DFT results

| crystal | case | method | remark | initial-state zinc 1s core-electron binding energy minus its mean value in the film without defects [eV] | Zn 1s binding energy shift without final-state effects, relative to the same atom in the absence of the defect [eV] |
|---|---|---|---|---|---|
| low-density non-crystalline InGaZnO₄ (mass density 5.24 g/cm³) | Zn atom (bonded to 4 O; 3.71 Å from the defect) at an O vacancy (charge 0; the missing O was bonded to 2 Ga and 1 Zn; nearest metals Ga at 1.5 Å, Ga at 1.6 Å, Zn at 1.9 Å, Zn at 3.1 Å and Ga at 3.7 Å) | r2SCAN meta-GGA | not checked against measurements; a learned potential made the glass; with the core hole its sign may differ | -0.06 | 0.00 |